Calculated properties

Crystal & Space group & Case & Functional & Remark & Result \\
\hline
gaseous AlMe2I & - & name: iododimethylaluminium & PBE0-D3(BJ)//ωB97X-D3(BJ) & - & vertical ionization potential 9.14 eV; IP_ad 8.97 eV \\
a-HfO2 with a surface OH coverage of 6.7 per nm² & - & H2O adsorbed on a full inhibitor layer of hexanethiol (bound by HexSH + OH* → C6H13S* + H2O; 4.2 per nm²), slab cell with a surface area of 1.19 nm² & optB88-vdW//r2SCAN+rVV10 & r2SCAN+rVV10 missed its lab check on layers' densities and losses; one patch of a glass that a learned potential made & ΔE_ads for the molecularly adsorbed state (negative = stable) -0.67 eV \\
antipolar orthorhombic (Pbca) HfO2 with Si on 6.25% of the cation sites & - & clamped to the polar phase's (111) plane at 0% biaxial strain, in its own lowest orientation, one quasi-random Hf30Si2O64 cell & r²SCAN & not checked against measurements & energy referenced to the polar Pca21 film 25.1 meV per formula unit \\
isolated neutral S–Y atom pair & - & for the lowest state found, signed by the polarity of the yttrium end & scalar-relativistic r2SCAN & - & dipole moment μ at an interatomic distance of 1.8 Å 3.25 D; dipole moment μ at an interatomic distance of 2 Å 4.54 D \\
methylated amorphous SiO2 as a model for SiOCH, with 2.8 Si–CH3 nm⁻² and 1.4 OH nm⁻² & - & MoCl5 adsorbed on a full inhibitor layer of acetic acid (bound by AcOH + OH* → C2H3O2* + H2O; 0.7 per nm²), 10 Pa gas pressure, 1.45 nm² cell & transition-state theory on r2SCAN+rVV10 & not checked against measurements; one patch of a glass that a learned potential made; the slab may have a lower form; with estimated vibrations & log10 of the equilibrium site occupancy (fraction of sites) by the intact molecule at 400 °C, neglecting reactions -9.8 \\
hydroxyl-covered α-Al2O3(0001) surface bearing 15.3 bridging OH groups nm⁻² & - & reaction O-H* + Hf(NEtMe)4 → O-Hf(NEtMe)3* + HNEtMe (first ligand exchange), lateral cell area of 1.37 nm² & ωB97M-V//r2SCAN+rVV10 & not checked against measurements; other bonds change too & overall reaction energy, from separated reactants to separated products -1.98 eV \\
β-Si3N4 & - & Ge–H complex (Ge_Si–H_i), charge -1, atom: Ge with 3 N at 1.96 to 2.03 Å, part of the defect & HSE06 ΔSCF on r2SCAN geometries & such values missed their lab check & Ge 2p XPS chemical shift vs. Ge on the Si site (q = 0) -2.09 eV \\
Ti2GaN & P63/mmc & r2SCAN structure & r²SCAN & - & ρ₀λ product along a (constant mean free path approximation) 16.0 ×10⁻¹⁶ Ω m²; resistivity–mean free path product for transport along c, constant-λ approximation 14.0 ×10⁻¹⁶ Ω m²; constant-mean-free-path ρλ (harmonic mean over the three principal axes) 15.3 ×10⁻¹⁶ Ω m² \\
reaction Al(CH3CH(CH2)CH3)(CH2CHCH2)* → Al(CH2CHCH2)* + CH3CH(CH2)CH3* on Al/Ir-terminated IrAl(110) & - & - & harmonic transition-state theory on optB88-vdW//rev-vdW-DF2 & the same calculation in rev-vdW-DF2 missed its lab check on barriers & base-10 logarithm of the forward reaction rate constant in s⁻¹ at 200 °C 2.7; base-10 logarithm of the forward reaction rate constant in s⁻¹ at 300 °C 4.4; base-10 logarithm of the forward reaction rate constant in s⁻¹ at 400 °C 5.6; log10(k_rev/s⁻¹) at 300 °C, per site at unit coverages 8.3 \\
adsorbed Al(CH3)2ClF on Al-terminated RuAl(100) & - & - & optB88-vdW//rev-vdW-DF2 & the same calculation in rev-vdW-DF2 missed its lab check & formation energy relative to Al(s), CH4(g), HCl(g), HF(g) and H2(g) -4.34 eV \\
a-InGaZnO4 (cooling rate 270 K/ps) & - & In atom (bonded to 6 O; 3.61 Å from the defect) at an O vacancy (charge 0; the missing O was bonded to 2 In, 1 Ga and 1 Zn; nearest metals Ga at 1.6 Å, In at 1.9 Å, Zn at 2.0 Å, In at 2.3 Å and In at 3.6 Å) & r²SCAN & not checked against measurements; a learned potential made the glass; with the core hole its sign may differ & initial-state ΔBE(In 1s) vs. the In mean in the defect-free film -0.10 eV; ΔEB(In 1s, initial state) with respect to the same site in the defect-free cell 0.08 eV \\
an isolated pair of neutral Ni and Te atoms & - & lowest electronic state found, spin-unrestricted & scalar-relativistic r2SCAN & - & mean-square total spin ⟨S²⟩ at a distance of 0.7 Å 0.00; mean-square total spin ⟨S²⟩ at a distance of 0.8 Å 0.00; mean-square total spin ⟨S²⟩ at a distance of 0.9 Å 0.00; mean-square total spin ⟨S²⟩ at a distance of 1 Å 0.00; mean-square total spin ⟨S²⟩ at a distance of 1.1 Å 0.00; mean-square total spin ⟨S²⟩ at a distance of 1.2 Å 2.01 \\
the aqueous cleavage of the Si-H bond of SiH(SiH3)2-H (a cluster model of silicon) by OH⁻ & - & 2 further explicit waters, etchant at 1 mol/L, associative path & r2SCAN-D4/SMD//B3LYP-D4 & this method missed its lab check; no saddle was found, so a constrained structure stands in for it & G(TS2) − G(separated reactants) for the Si–H bond-breaking step at 25 °C 58.2 kJ mol⁻¹ \\
elementary step Si2H6_ad → 2 SiH3_ad on Mo(110) with a Br precoverage of 3.6 × 10¹⁴ atoms/cm² & - & lateral cell area: 1.12 nm² & harmonic transition-state theory on optB88-vdW//rev-vdW-DF2 & the same calculation in rev-vdW-DF2 missed its lab check on clean surfaces' barriers; an adsorbed state may be short-lived; only an estimate, as no saddle converged; further bonds break past the saddle & log10(k_rev/s⁻¹) at 300 °C, per site at unit coverages -4.8 \\
an O vacancy near the interface of amorphous HfO2 on amorphous InGaZn4O7 & - & 0.9 Å into the amorphous InGaZn4O7 from interface 2 & HSE06 & one site in one model; shallow levels aren't counted; a nearby site is lower; a lower state of another sort isn't counted; a lower structure may be missing & equilibrium charge state for EF = E_VBM of a-InGaZn4O7 2 e; defect charge state with the Fermi level at the conduction band edge of amorphous InGaZn4O7 0.00 e \\
interstitial Li solute atom in hydrogenated amorphous silicon carbonitride SiCN:H (39% H) & - & charge q = +1, average of all cells & r2SCAN+rVV10 on r2SCAN geometries & not checked against measurements; the glass is a bond-switching model & diffusion barrier for 10 Å of travel starting at the global-minimum site 1.06 eV \\
clean C54-TiSi2(001) slab & - & Co atom (in C5H5Co; bonded to 5 C, and to 2 Si and 2 Ti of the surface) of reacted CoCp(CO)2 (split into C5H5Co (on Si and Ti), CO (on Ti) and CO (on Si and Ti)), θ = 0.64 nm⁻² & r2SCAN+rVV10 & the thin slab distorts; the surface is metastable, as it has a lower form; other products may be lower & d_min(Co–C) 2.03 Å; Co-C bond length (max) 2.11 Å; minimum adsorbate–substrate bond length d(Co–Si) 2.15 Å; max. Co-Si bond length (adsorbate-substrate) 2.20 Å; minimum adsorbate–substrate bond length d(Co–Ti) 2.53 Å; max. Co-Ti bond length (adsorbate-substrate) 3.11 Å \\
Si(001)-(2×1):H with non-rebonded SB steps & - & reaction BCl3(g) + H* → BCl2* + HCl(g) (exchange with a surface group; the two bonds swap partners) at a surface Si atom at a step's edge, lateral cell area of 4.73 nm² & ωB97M-V//r2SCAN+rVV10 with a CCSD(T) cluster correction & not checked against measurements & adsorption energy prior to reaction, negative for binding -0.36 eV; overall reaction energy, from separated reactants to separated products 0.50 eV; energy change from separated reactants to products still adsorbed on the surface 0.28 eV; energy needed to release the adsorbed product into the gas phase 0.22 eV \\
SnS monolayer (SnS structure type) & - & biaxially strained by -1%, homogeneous polarization reversal with the lattice clamped & PBEsol & not checked against measurements & activation barrier for polarization switching 0.21 meV per 4-atom cell \\
gas-phase ion-pair formation e⁻ + iPrCp → C5H4⁻ (SMILES [C]1C=CC=C1) + iPr⁺ + e⁻ & - & parent molecule: isopropylcyclopentadienyl radical & CCSD(T)//ωB97X-D3(BJ) & not checked against measurements & thermochemical threshold at 0 K 10.04 eV \\
CoSi & P213 & free-standing 1.1 nm thick (100) film, 20 atomic layers, both faces Co/Si-terminated and cut 1.32 Å above the next Co/Si layer & RPBE on rescaled r2SCAN geometries & functionals differ widely on its moments & DOS at EF 0.685 states/(eV atom) \\
single Sb atom on free-standing graphene with an N-doped divacancy (4 rim C atoms replaced by N) & - & adatom at its binding site & r2SCAN+rVV10 & this method missed its lab check & perpendicular distance from the mid-plane of the sheet 1.05 Å \\
gaseous Me2S2⁺ & - & doublet, cation of: dimethyl disulfide & ωB97X-D3(BJ) & - & Hirshfeld charge per CH3 group 0.22 e; Hirshfeld charge per S atom 0.28 e; Hirshfeld spin population of each CH3 fragment 0.04; Hirshfeld spin density on each sulfur atom 0.46 \\
Mo solute at the (10-12)[1-210] STGB in hcp Ru & - & substituted for Ru, areal solute concentration 2.92 atoms/nm² & LAK + Landauer transport & the same calculation in r2SCAN missed its lab check on pure metals' clean boundaries; may not be converged & solute-induced increase in specific grain boundary resistance -0.006 fΩ m²; RA product 0.544 fΩ m²; electron reflection coefficient R (mean) 48.7 %; Landauer–Büttiker conductance per unit area 0.8950 ×10¹⁵ S/m² \\